Compound & Space group & System & Theory & Largest Ca–ligand distance in the first coordination shell [Å] & ε$_{⊥}$ (normal to the (001) plane) [%] \\
\hline
CrB-type CaSi & Cmcm & -0.8% biaxial strain in the (001) plane & PBEsol & 3.879 & 0.398 \\